DFT results

Rb$_2$AcNpO$_6$ (Fm-3m) / r²SCAN / mean Bader charge (Rb): 0.86 e / mean Bader charge (Ac): 2.31 e / mean Bader charge (Np): 2.93 e / mean Bader charge (O): -1.16 e
Ca$_8$Pd$_5$Au (I-4) / r²SCAN / mean Bader charge (Ca): 1.32 e / mean Bader charge (Pd): -1.78 e / mean Bader charge (Au): -1.64 e
La$_8$NiSn$_2$ (C2/m) / r²SCAN / mean Bader charge (La): 0.69 e / mean Bader charge (Ni): -1.77 e / mean Bader charge (Sn): -1.88 e
Sr$_2$Rh$_3$CuBi$_4$ (P-4m2) / r2SCAN+rVV10 / mean Bader charge (Sr): 1.41 e / mean Bader charge (Rh): -0.80 e / mean Bader charge (Cu): -0.13 e / mean Bader charge (Bi): -0.08 e